{"compound": "silver chloride (AgCl)", "space_group": "P63/mmc, #194", "method": "a symmetry test for piezoelectricity", "largest harvesting figure e31,f²/ε [GPa]": 0.0, "hydrostatic piezoelectric coefficient [pC/N]": 0.0, "largest piezoelectric shear coefficient [pC/N]": 0.0, "largest coupling of a shear thickness vibration [%]": 0.0}
{"compound": "Nb2Cs3SbO6F6", "space_group": "P2/c, #13", "method": "a symmetry test for piezoelectricity", "largest harvesting figure e31,f²/ε [GPa]": 0.0, "hydrostatic piezoelectric coefficient [pC/N]": 0.0, "largest piezoelectric shear coefficient [pC/N]": 0.0, "largest coupling of a shear thickness vibration [%]": 0.0}
{"compound": "SnTiF6", "space_group": "R-3, #148", "method": "a symmetry test for piezoelectricity", "largest harvesting figure e31,f²/ε [GPa]": 0.0, "hydrostatic piezoelectric coefficient [pC/N]": 0.0, "largest piezoelectric shear coefficient [pC/N]": 0.0, "largest coupling of a shear thickness vibration [%]": 0.0}